DFT results

## rutile GeO2 (P42/mnm) with F on 3.12% of the O sites (2.2×10²¹ cm⁻³), periodic array of neutral dopants, at the undoped r2SCAN lattice, no spin-orbit coupling
r2SCAN meta-GGA results
remark: the same calculation in HSE06 missed its lab check
E$_{F}$ relative to the VB edge: 3.906 eV
optical band gap widening: 1.754 eV
electron Drude effective mass: 0.561 m₀
ħω_p: 2.35 eV

## hexagonal tantalum disilicide (TaSi$_{2}$) (#180), carbon interstitial (C$_\text{i}$), ground-state configuration, C adjacent to 2 Si and 1 Ta, for CH$_{4}$ reacting to give dissolved C and free H$_{2}$
r2SCAN meta-GGA results
remark: not checked against measurements
energy of solution ΔE$_{sol}$ (ZPE not included): 4.80 eV
ZPE-corrected solution energy: 4.27 eV

## amorphous WO$_{3}$ network, reaction W-O + NH3 → W-NH2 + H-O of one molecule with one W-O bond, at one 1.69 Å bond picked as typical, with the attacked W bonded to 6 O, and the leaving O to 1 W, at the transition state
r2SCAN+rVV10 results
remark: a learned potential made the glass; its cells are open ones, with large voids; the attacked bond doesn't fully break
imaginary vibrational frequency with the remaining glass atoms frozen: 1039 1/cm
distance of the departing oxygen atom from the attacked tungsten atom: 1.84 angstrom
W–N distance (attacked atom to the molecule's N): 2.15 angstrom
distance between the N of the molecule and the transferred H: 1.43 angstrom
r(leaving O···transferred H): 1.11 angstrom

## zinc monoselenide (ZnSe), scandium atom occupying a zinc lattice site (Sc$_\text{Zn}$), minimum-energy configuration at every charge state
HSE06 hybrid DFT results
remark: not checked against measurements
principal value of the isotropic elastic dipole tensor, P, for q = +1 and E$_{F}$ = E$_{VBM}$ (positive = expansive): 5.5 eV

## reactant complex of the gas-phase reaction MoH2Cp2 + Si(OOH)(OSiH3)3 → MoH(OOSi(OSiH3)3)Cp2 + H2, singlet; second reactant: a molecular model of a hydroperoxide; surface modeled: silica
ωB97X-D3(BJ) results
r(Mo–H) of the scissile bond: 1.67 angstrom
Mayer bond order of the Mo–H bond broken in the reaction: 0.80
r(H–O) of the scissile bond: 0.99 angstrom
Mayer bond order of the H–O bond broken in the reaction: 0.86
Mo–O separation for the bond created by the reaction: 3.54 angstrom
Mo–O Mayer BO (bond made in the reaction): 0.00

## hexagonal La2O3 (P-3m1), Sb on La's site, charge -1, spin 1/2, about Cs symmetry, nucleus: O with 1 Sb at 2.16 Å and 3 La at 2.34 to 2.48 Å, 2.16 Å from the atom with the most spin, mean of 2 alike
r2SCAN on HSE06 geometries results
remark: this charge is never the stable one
quadrupolar coupling constant χ of oxygen-17: -2.56 MHz
net spin within the atom's Voronoi cell: 0.091 electrons

## perovskite BaZrO$_{3}$ with 2 Zr replaced by Sn in a supercell of 8 formula units, one quasi-random cell, stress-free, space group Cmcm, pseudocubic axes a ≤ b ≤ c
DFT (PBEsol) results
remark: the same calculation in r2SCAN+rVV10 missed its lab check; its symmetry isn't settled
soft-mode frequency (E ∥ a): 108 1/cm
frequency of the b-polarised soft phonon: 108 1/cm
soft TO mode frequency for E ∥ c: 108 1/cm
soft-mode share of the a-axis lattice permittivity: 0.27
ratio of the soft-mode dielectric strength to the ionic permittivity along b: 0.27
soft-mode fraction of the ionic dielectric constant along c: 0.47

## diffusion of the pair of substitutional S and a vacancy on Ru sites along the Σ9 (221)[1-10] symmetric tilt grain boundary in CsCl-type RuAl
r2SCAN meta-GGA results
remark: not checked against measurements; the defect's lowest form includes an antisite, and might come apart
defect segregation energy with respect to bulk RuAl (negative = bound): -1.89 eV